First-principles data

- Bi$_{5}$SiS$_{5}$ (C2/m): PBEsol heat of formation -0.17 eV per atom
- CdSn2Se3 (Immm): PBEsol electronic DOS in a window of about ±0.2 eV centered on the Fermi energy 0.109 states/eV per atom
- Sc$_{8}$FeCu$_{2}$ (C2/m): PBEsol mean atomic volume 19.2 A^3/atom
- TiVSn$_{2}$S$_{8}$ (P-3m1), -2.4% isotropic strain within the (0001) plane: HLE17 electronic DOS in a window of about ±0.4 eV centered on the Fermi energy 0.232 states/eV per atom, spin polarization P close to the Fermi level 71.25 %, maximum site-projected spin moment 1.869 μ_B
- RbCaClBr$_{2}$ (Cmcm), lattice fixed to that of KCaClBr$_{2}$: HSE06 theoretical lowest direct band-gap energy E$_{dir}$ 6.178 eV
- UNi2In (Fm-3m), +2.4% biaxial strain in the (001) plane: PBEsol electronic DOS in a window of about ±0.2 eV centered on the Fermi energy 1.562 states/eV per atom, mean carrier speed at the Fermi energy 1.751 10⁵ m/s, strain energy per atom 14.40 meV atom⁻¹, average of the two in-plane principal stresses (tension taken as positive) 5.811 GPa
- CuBGeS$_{4}$ (I-4): MS0 average electron effective mass 0.37 mₑ
- Ca$_{3}$MnBi$_{2}$O$_{9}$ (P-3m1): PBEsol heat of formation -1.82 eV per atom
- manganese disulfide (P-3m1), +3.6% equibiaxial strain in (0001), other strain components zero: MVS electronic DOS in a window of about ±0.2 eV centered on the Fermi energy 0.187 states/eV per atom, mean carrier speed at the Fermi energy 3.740 10⁵ m/s, spin polarization P close to the Fermi level 90.98 %, maximum site-projected spin moment 3.428 μ_B; vs experiment: unstrained MnS2 (Pa-3): ordered moment 5 μB (for Mn, 4.2 K)
- ScZn$_{2}$SbO$_{6}$ (R3): MACE-MPA-0 (machine-learned potential) VRH shear modulus G 72.25 GPa, E$_{VRH}$ 188.2 GPa, c$_{11}$ 276.0 GPa, c$_{12}$ 123.5 GPa, c$_{13}$ 101.5 GPa, c$_{33}$ 233.0 GPa
- GeSeTe (I2$_{1}$2$_{1}$2$_{1}$): HSE06 mean atomic volume 32.6 A^3/atom
- Zr$_{2}$Ni$_{4}$GaSb (P-3m1): PBEsol+DMFT largest persistent d-electron local moment in the paramagnet 0.061 μ_B, largest unscreened (instantaneous) d-shell local moment 1.030 μ_B, quasi-particle mass in units of the bare band mass 1.187
- SrPbPI (Pmm2): rVV10 optical transition energy (median) 3.374 eV
- PbHg2MgTe4 (R3m): LDA (remark: doubtful) hole effective mass m$_{h}$* harmonically averaged over directions 0.215 mₑ
- L21 TiCo$_{2}$Al, +2% uniaxial deformation along [001]: EAM (force field) mean atomic volume 13.8 A^3/atom
- LiLa$_{2}$AuO$_{2}$Te$_{2}$ (P-4m2): evGW0@r2SCAN theoretical lowest direct band-gap energy E$_{dir}$ 2.939 eV